First-principles data

compound	symmetry	case	functional	remark	CBM effective mass [m₀]	experiment
wurtzite CdSe	-	+2.25% shear, axes [0001] and [11-20]	LAK	-	0.11	unstrained CdSe (wurtzite, P63mc): electron mass = 0.13 m_e (300 K)
B7N2P2As3	Cm	-	DFT (PBEsol)	-	0.50	-
ZrPbO3	Amm2	+4.5% shear, axes [100] and [010]	mBJ	-	0.43	-
GaMnInBr6	P312	-	DFT (PBEsol)	doubtful	0.55	-
Li4Rb3KTe4	I4mm	(001) plane strained biaxially by -1.5%	DFT (r2SCAN)	-	0.26	-
PbSrPBr	R3m	-	mBEEF	-	0.30	-
Al3N2As	R32	-	TASK	-	0.75	-
γ-nitrogen (N)	-	-	vdW-DF3-opt1	-	1.24	-